First-principles data

Task: estimate the HSE06+D3 result for AlSbSe3 (#36).
Answer: E_form -0.6 eV/atom

Q: What does DFT (r2SCAN) give for Sc4HfN5 (R-3m)?
A: The E_form is -2.2 eV/atom.

Q: What does DFT (r2SCAN) give for YAl2Ge2 (P-3m1)?
A: The E_form is -0.5 eV/atom.

Task: estimate the r²SCAN+rVV10 result for LiCdCl3 (Pnma).
Answer: E_form -1.6 eV/atom

Q: What does HSE06+D3 give for GaSb3Te6 (#160)?
A: The E_form is -0.1 eV/atom.

Q: What does hybrid DFT (HSE06) give for Cu2SiSe2S (Cmc21)?
A: The E_form is -0.5 eV/atom.

Q: What does r²SCANh give for BaSrO2 (#166)?
A: The E_form is -2.8 eV/atom.

Task: estimate the DFT (r2SCAN) result for Sc2AgHg (#225).
Answer: E_form -0.4 eV/atom

Q: What does r²SCAN0 give for LiMgGaF6 (#102)?
A: The E_form is -3.4 eV/atom.

Task: estimate the DFT (r2SCAN) result for Ga2ZrO5 (Pnma).
Answer: E_form -2.6 eV/atom

Q: What does HSE06+D3 give for Al2SbAs (#122)?
A: The E_form is -0.3 eV/atom.

Task: estimate the r²SCANh result for orthorhombic CaTa2O6.
Answer: E_form -3.3 eV/atom